Q: What does HSE06 hybrid DFT give for Y2AgAuTe (space group P-6m2) (at 1.5 GPa)?
A: The lowest optical phonon frequency at Γ (imaginary shown as negative) is 46.86 cm⁻¹.

Task: estimate the rVV10 result for TiSnS2Se2 (space group P-3m1) (on the lattice of TiPtS2Se2).
Answer: lowest optical phonon frequency at Γ (imaginary shown as negative) 41.09 cm⁻¹

Q: What does AM05 give for Ta2MoCO2 (space group Pm) (on the lattice of Ta2MoCN2)?
A: The DOS within ~0.2 eV of E_F is 0.607 states/eV per atom.

Q: What does PBEsol+SOC give for PrAlSe2 (space group Pm) (on the lattice of PrGaSe2)?
A: The maximum site-projected spin moment is 1.905 μB and the maximum on-site orbital magnetic moment (absolute value) is 1.711 μB.